Calculated properties

| compound | case | theory | remark | quadrupole coupling C_Q of ¹⁷O [MHz] |
|---|---|---|---|---|
| reduced-density amorphous InGaZnO₄ (ρ = 5.53 g cm⁻³) | O atom (bonded to 3 In and 1 Zn; 3.37 Å from the defect) at interstitial H (charge -1; as H on metal; nearest metals Zn at 1.7 Å, In at 1.9 Å, Zn at 3.0 Å, Ga at 3.3 Å and Ga at 3.5 Å) | HSE06 on r2SCAN geometries | such values missed their lab check; a learned potential made the glass; usually not the lowest form at this charge | -2.29 |